Computed values

## K₄H₂ClBr [P2/m]
r2SCAN+D3(BJ) results
remark: without LO-TO splitting
highest phonon wavenumber at q = 0 (without LO–TO splitting): 641 1/cm

## L10 IrMn, +0.75% axial strain in the [001] direction
HSE06 hybrid DFT results
theoretical energy gap: 0.0 eV

## ScZnRhO4 [Imma], +1.5% biaxial strain in the (100) plane, other dimensions held
HSE06 hybrid DFT results
theoretical minimum direct band gap: 2.574 eV

## TaWMoAs₃ [R3]
vdW-DF-cx results
theoretical energy gap: 0.0 eV

## InPO₂ [R-3m]
HSE06 hybrid DFT results
remark: without LO-TO splitting
highest phonon wavenumber at q = 0 (without LO–TO splitting): 548 1/cm

## Al₂B₃N₅ [I-4m2], at 8 GPa
r2SCAN+D4 results
theoretical energy gap: 3.0 eV

## Mo₂SSe₂Te [Pm], biaxially strained by -2% in the (001) plane
HSE06+D3 results
minimum optical phonon frequency ω_min at the Γ point (imaginary modes negative): 113.6 1/cm

## CsAcF4 [P4/mmm], +3% uniaxial strain along [001], other dimensions held
HSEsol results
theoretical minimum direct band gap: 8.009 eV

## HfTiMoPd [F-43m]
HSE06 hybrid DFT results
remark: without LO-TO splitting
highest phonon wavenumber at q = 0 (without LO–TO splitting): 232 1/cm

## TiMoSi [P4/nmm]
optB88-vdW results
theoretical energy gap: 0.0 eV

## ZrTeSe₂S₂ [P-1]
TASK results
theoretical minimum direct band gap: 1.231 eV

## LaPt₃Ga₄ [P4/mmm]
PET-OMAD-S (machine-learned potential) results
stiffness matrix element C44: 21.41 GPa
Hill-averaged Poisson ratio: 0.446
longitudinal wave speed cL in a polycrystal: 3.475 km s⁻¹
shear sound speed (polycrystalline): 1.087 km s⁻¹
Debye temperature from elastic constants: 138.9 K

## KYS₂ [R-3m], biaxially strained by +2% in the (11-20) plane
PET-OMAD-S (machine-learned potential) results
minimum optical phonon frequency ω_min at the Γ point (imaginary modes negative): 90.09 1/cm

## KNaTiF₆ [P312], biaxially strained by +3% in the (10-10) plane
PET-OMat-S (machine-learned potential) results
total energy per atom referenced to zero strain: 3.200 meV atom⁻¹
half-trace of the in-plane stress tensor (compression negative): 0.952 GPa

## In₂Ga₂AsP₃ [P3m1]
TASK results
theoretical minimum direct band gap: 1.091 eV

## Ba4RhAsCl2 [P2/m]
WC results
CBM effective mass: 0.42 m_0

## AuTlI₂Br₂ [C2/c]
r2SCAN+rVV10 results
average volume per atom: 36 Å³/atom

## rhombohedral BiFeO₃ [R3c], ε = -1.5% along [0001], all other strain components zero
r2SCAN meta-GGA results
minimum optical phonon frequency ω_min at the Γ point (imaginary modes negative): 84.21 1/cm

## LiAuGe2 [P-6m2]
SOGGA results
enthalpy of formation: 0.6 eV atom⁻¹

## h-BN [P63/mmc], +3% shear strain between [1-100] and [0001]
r2SCAN+rVV10 results
minimum optical phonon frequency ω_min at the Γ point (imaginary modes negative): 51.65 1/cm

## ordered InAs₀.₅Sb₀.₅ [R3m]
PET-MAD-S 1.6 (machine-learned potential) results
average volume per atom: 32 Å³/atom

## Ge₃S₂SeTe₃ [R3]
rVV10 results
enthalpy of formation: -0.1 eV atom⁻¹

## LaRuGeSi₂ [Fmm2]
HSE06 hybrid DFT results
mean density of states in a window of roughly ±0.4 eV centred on EF: 0.298 states/eV per atom

## Au₃Cu₅ [Cmmm], at 12 GPa
PET-MAD-S 1.6 (machine-learned potential) results
average volume per atom: 13 Å³/atom

## Sn₃PbS₂Se₂ [C2/m]
MACE-MPA-0 (machine-learned potential) results
bulk modulus K: 49 GPa

## CsLiGeF₆ [P312]
r2SCAN+D3(BJ)-ATM results
average volume per atom: 16 Å³/atom

## CoPtGe₂Si₂ [R-3m]
DFT (PBEsol) results
mean density of states in a window of roughly ±0.2 eV centred on EF: 0.234 states/eV per atom
isotropic shear modulus μ (Hill approximation): 40.40 GPa
Hill Young's modulus EH: 111.5 GPa
stiffness matrix element C11: 210.3 GPa
stiffness matrix element C12: 107.8 GPa
stiffness matrix element C13: 137.1 GPa

## AcKSe₂ [R-3m], biaxially strained by -1% in the (0001) plane
r2SCAN meta-GGA results
remark: without LO-TO splitting
highest phonon wavenumber at q = 0 (without LO–TO splitting): 150 1/cm

## TiRu₂Ge [P4/mmm]
r2SCAN meta-GGA results
length of lattice vector a: 4.232 Å
unit-cell edge length c: 3.094 Å
D_calc: 9.672 g/cm^3
mean nearest-neighbor separation: 2.621 Å

## AgAlTe₂ [R-3m]
MACE-MPA-0 (machine-learned potential) results
enthalpy of formation: -0.2 eV atom⁻¹

## SrCa₂SSe₂ [Immm]
HSE06 hybrid DFT results
theoretical minimum direct band gap: 3.661 eV
hole eff. mass (directional harmonic avg.): 0.473 m_0
isotropic shear modulus μ (Hill approximation): 34.15 GPa
Hill Young's modulus EH: 83.68 GPa
Hill-averaged Poisson ratio: 0.225
longitudinal wave speed cL in a polycrystal: 5.090 km s⁻¹

## Fe₂Ni₃Pt [P4/mmm]
r2SCAN meta-GGA results
mean density of states in a window of roughly ±0.2 eV centred on EF: 0.971 states/eV per atom
spin polarization around the Fermi energy: -64.41 %
isotropic shear modulus μ (Hill approximation): 71.76 GPa
Hill Young's modulus EH: 192.8 GPa
stiffness matrix element C11: 312.7 GPa
stiffness matrix element C12: 120.5 GPa